Computed values

| Formula | Symmetry | System | Method | Remark | Result |
|---|---|---|---|---|---|
| Li2TlI3 | P-4m2 | - | DFT-PBEsol | - | bulk modulus B0 18 GPa |
| CsAuTeSe2 | C2/c | Vac_Te^{×} center, relative to the pure elements, supercell of 30 atoms | DFT-r2SCAN | - | E_f 0.5 eV |
| HgAsP | R3m | - | HISS+SOC | doubtful | computed energy gap 0.4 eV |
| Ir5Au | P2/m | - | DFT-PBEsol | doubtful: two programs disagree under PBEsol | imaginary part of the refractive index at 589 nm 5.644; imaginary part of the refractive index at 193 nm 1.805 |
| GdScSi | I4/mmm | - | DFT-HSE06 | - | average DOS within approximately ±0.2 eV of the Fermi level 0.289 states/eV per atom; spin polarisation near the Fermi level 54.48 %; largest on-site spin moment 7.400 μ_B |
| FeIr2Rh | Pmm2 | neutral Ir vacancy (next to 4 Fe, 6 Ir and 2 Rh), 32-atom cell, from the pure elements | PET-OMat-S (machine-learned potential) | not the ground state | E_f 2.2 eV |
| Cd2Zn3Se5 (11-20) | R3m | thickness t = 6.1 Å | DFT-r2SCAN | - | specific surface energy 0.4 J/m2 |
| CsRb3Li2Sb2 | Pm | - | DFT-r2SCAN | - | median optical excitation energy 3.159 eV; energy relative to the composition-weighted average of Cs2LiSb and Rb2LiSb in their Cmcm forms 2.987 meV/atom |
| In3GaNAs3 | Cm | (010) surface, 8.1 Å film | DFT-HSE06 | - | computed smallest valence-to-conduction band gap at the same k-point 1.368 eV |
| Si5C3 (11-20) | P3m1 | thickness t = 7.9 Å | Tersoff (force field) | - | specific surface energy 1.5 J/m2 |
| Y3RuAl3Sn2 | P-62m | - | DFT-PBEsol | without LO-TO splitting | highest Γ-point phonon frequency 348 cm-1 |
| Hf3C2N (10-10) | P-3m1 | thickness t = 5.6 Å | vdW-DF-cx | - | work function 4.0 eV |